First-principles data

## rhombohedral TiSiC₂ [#160], ordered, space group R3m, 12% unlike pairs
PBEsol results
E_rel (reference: R3m ordering, 25% unlike pairs): -20.28 meV/atom

## CuPt-ordered InGaP2 [R3m], R3m order with 50% unlike pairs
PET-MAD-S 1.6+D3(BJ) (machine-learned potential) results
E_rel (reference: R3m ordering, 25% unlike pairs): 2.007 meV/atom

## rhombohedral Mg₂Hg₂ZnTe₅ [#160], ordered, space group R3m, 0% unlike pairs
OFR2 results
remark: doubtful: it includes the strain energy of another functional's geometry
E_rel (reference: R3m ordering, 25% unlike pairs): 0.887 meV/atom